First-principles data

compound  symmetry  case  method  remark  result
RbInO₂  Pbca  -  HSE06 hybrid DFT  -  calculated band gap with spin-orbit coupling 3.34 eV; energy above competing phases 6 meV/atom
In₅Ga₂AlAs₈  P4̄  -  HSE06 hybrid DFT  -  calculated band gap with spin-orbit coupling 0.71 eV; density 5.30 g/cm³; energy above competing phases 11 meV/atom
Cs24Sn7As2Te23  P1  -  HSEsol  -  calculated band gap with spin-orbit coupling 1.02 eV; density 4.62 g/cm³; energy above competing phases 33 meV/atom
Ga₂₄NbB₇N₃₂  P1  -  HSE06 hybrid DFT  -  calculated band gap with spin-orbit coupling 1.05 eV; density 5.68 g/cm³; energy above competing phases 221 meV/atom
Sr4HfTi2O10  Cmcm  -  HSE06 hybrid DFT  -  calculated band gap with spin-orbit coupling 3.56 eV; density 5.82 g/cm³; energy above competing phases 22 meV/atom
Ba₈ZnB₆N₁₂  Fd3̄m  -  HSE06 hybrid DFT  -  calculated band gap with spin-orbit coupling 3.17 eV; density 4.83 g/cm³; energy above competing phases 52 meV/atom
Sr₁₆CuHf₁₅O₄₅F₃  R3  -  HSE06 hybrid DFT  -  calculated band gap with spin-orbit coupling 3.33 eV
ScGa₁₅O₂₄  R3  -  HSE06 hybrid DFT  -  calculated band gap with spin-orbit coupling 4.76 eV; density 6.27 g/cm³; energy above competing phases 38 meV/atom
Mg₈Be₈Sn₁₆BiP₃₁  P1  -  r2SCANh  -  calculated band gap with spin-orbit coupling 1.62 eV; density 3.85 g/cm³; energy above competing phases 48 meV/atom
ZnSc₄Ga₂GeS₁₂  P2₁  -  HSE06 hybrid DFT  -  calculated band gap with spin-orbit coupling 2.72 eV
Ga₁₉Sn₅SbO₄₀  Cm  -  r2SCANh  -  calculated band gap with spin-orbit coupling 1.82 eV; density 5.87 g/cm³; energy above competing phases 40 meV/atom
Hg5Cd11P32  P1  -  HSE06 hybrid DFT  -  calculated band gap with spin-orbit coupling 2.04 eV
Mg₄HfSn₄GeF₃₀  P1̄  -  HSE06 hybrid DFT  -  calculated band gap with spin-orbit coupling 4.75 eV
Lu₄Ta₁₂O₃₅S  Cm  -  r2SCANh  -  calculated band gap with spin-orbit coupling 3.47 eV; density 9.00 g/cm³; energy above competing phases 45 meV/atom
SbB₃S₆  P1̄  gap: HSE06, wavelength: 589, thickness: 500  HSE06 (with r2SCAN's spin-orbit coupling added)  -  calculated band gap with spin-orbit coupling 3.19 eV; calculated excess of the least direct gap over the band gap with spin-orbit coupling 0.05 eV
Ag8PbMg16CdGa6S32  P222  -  r2SCANh  -  calculated band gap with spin-orbit coupling 1.57 eV; density 3.47 g/cm³; energy above competing phases 34 meV/atom
Ba23AgW7TcO48  F-43m  -  r2SCANh  -  calculated band gap with spin-orbit coupling 1.62 eV; density 6.59 g/cm³; energy above competing phases 99 meV/atom
Mg₆PdTe₃₅O₇₈  P1  -  HSE06 hybrid DFT  -  calculated band gap with spin-orbit coupling 1.94 eV
BiHf₇Si₇BO₃₂  P4̄2m  -  HSE06 hybrid DFT  -  calculated band gap with spin-orbit coupling 2.82 eV
Zr₁₅GeO₃₂  P1  -  HSE06 hybrid DFT  -  calculated band gap with spin-orbit coupling 5.21 eV
La₈Ti₇IrNb₇WO₄₈  P1  -  r2SCANh  -  calculated band gap with spin-orbit coupling 1.91 eV; density 5.96 g/cm³; energy above competing phases 12 meV/atom
Li3Pr4CuMo8O32  C2  -  r2SCANh  4f levels left out  calculated band gap with spin-orbit coupling 1.88 eV
Sr₁₅Sn(CN₂)₁₆  R3m  -  B3LYP  -  calculated band gap with spin-orbit coupling 4.26 eV; density 3.05 g/cm³
Ba₁₆CuAl₆TaSb₈S₄₀  Cm  -  HSEsol  -  calculated band gap with spin-orbit coupling 1.70 eV; density 4.25 g/cm³; energy above competing phases 17 meV/atom